{"formula": "Zr2Ti2W3N7", "sg": "R3m, no. 160", "case": "at the lattice parameters of Zr2Ti2Cr3N7", "xc": "HSE", "density of states N(E) averaged over approximately EF ± 0.4 eV [states/eV per atom]": 0.358}
{"formula": "Ca4PbO5", "sg": "I4, no. 79", "xc": "r²SCAN", "volume per atom [Å^3/atom]": 14.7}